amorphous InGaZnO4 (cooled at 270 K/ps), O atom (bonded to 2 In and 1 Ga at 1.84 to 2.17 Å), defect-free, quenched sample 6 by HSE06 on r²SCAN geometries (remark: such values missed their lab check; a learned potential made the glass) -> ¹⁷O QCC (C_Q) 5.01 MHz